Within HSE06-D3(BJ)//r²SCAN+rVV10, the reaction AlCl3(g) → AlCl2* + Cl* (dissociative adsorption) at the two atoms of one dimer (bare Si and bare Si) on otherwise H-passivated Si(001)-(2 × 1) surface (2.36 nm² cell) (remark: not checked against measurements) is found to have an E$_{ads}$ before reaction (negative = bound) of -2.50 eV and an energy change on forming the product from the separated reactants of -2.36 eV.

Within r²SCAN+rVV10, the reaction O-H* + SiH3(NSi2H6) → O-SiH2(NSi2H6)* + H2 (first ligand exchange) on (101) face of α-cristobalite (SiO$_{2}$) bearing 4.9 single silanols (≡Si–OH) per square nanometre (1.63 nm² cell) (remark: not checked against measurements) is found to have an E$_{ads}$ before reaction (negative = bound) of -0.53 eV, a final-state energy with the by-product desorbed, referenced to the isolated reactants of -1.43 eV and a reaction energy from isolated reactants to adsorbed products (before desorption) of -1.30 eV.